## RhAuBi4 [P4/mmm]
r²SCAN+rVV10, for the best-conducting or the mean polarisation results
lowest plasmon energy (best-conducting or mean polarization): 13.87 eV

## CaNi3Al2 [No. 191]
DFT-r2SCAN results
ΔHf: -0.5 eV atom⁻¹

## BaRhIn4 [No. 51]
isotropic Eliashberg theory in r²SCAN results
isotropic Eliashberg Tc: 0.0 K

## Mg4CdS5 [No. 160]
DFT-r2SCAN results
theoretical density: 2.65 g/cm^3
E_hull (compound itself excluded from the hull): 29 meV/atom
cohesive energy Ec: 3.74 eV atom⁻¹

## KSi2N3 [No. 36]
DFT-r2SCAN results
ΔHf: -1.1 eV atom⁻¹

## GaIrO4 [No. 109]
DFT-r2SCAN results
ΔHf: -1.4 eV atom⁻¹

## Ga3AlP4 [No. 215]
time-dependent r²SCAN results
energy loss at the strongest EEL peak by time-dependent density functional theory: 16.6 eV

## Pd2AsSe [No. 14]
r²SCAN+rVV10 results
net magnetization: 0.0 μ_B/atom

## scheelite CaWO4, (112) surface
r²SCAN+rVV10 results
surface energy: 0.8 J/m²

## VP2O6 [No. 15]
r²SCAN+U results
largest atomic magnetic moment: 2.24 μ_B
volume magnetization μ0M: 0.00 T
energy advantage of parallel spin alignment over the best alternative arrangement: -54.5 meV per magnetic atom

## Al4As2O9 [No. 55], temperature: 300
DFT-HSE06 results
lattice part of the thermal conductivity parallel to c at 300 K (Boltzmann transport theory, HSE06 hybrid DFT): 20.64 W/(m·K)

## Cs2MnTe2 [No. 72]
DFT-r2SCAN results
Λ at κ_cum/κL = 0.5 (r2SCAN phonon BTE, 300 K): 13.7 nm
four-phonon scattering fraction for heat-carrying modes at 300 K from the Boltzmann transport equation with r2SCAN: 13.1 %

## Ba5Bi3O [No. 140], (213) surface
DFT-r2SCAN results
remark: perhaps lowered by a distortion
surface energy: 0.5 J/m²

## CaFeTeO6 [No. 5]
Boltzmann equation in r²SCAN results
remark: without scattering by spins
lattice thermal conductivity anisotropy ratio κ_max/κ_min at 300 K (BTE, r2SCAN): 2.03
lattice thermal conductivity along the least conductive direction at 300 K (BTE, r2SCAN): 4.58 W/(m·K)
r²SCAN-calculated mean κph at 300 K: 7.65 W/(m·K)

## AgMg2GaS4 [No. 121]
DFT-HSE06 results
calculated energy gap: 3.3 eV

## Mg2ZnS3 [No. 9]
Kwant, on bands from HSE06 with spin-orbit coupling results
tunnelling current density under 0.3 V reverse bias: -4.75 log₁₀ of A/cm²